r2SCAN predicts that Nb3TaO10 in Pm has a mean Ta–neighbor distance (5 nearest neighbors) of 1.928 Å and a mean Nb–neighbor distance (5 nearest neighbors) of 1.927 Å.
HSE06 gives TaNbO5 in Cm a mean Ta–neighbor distance (5 nearest neighbors) of 1.926 Å.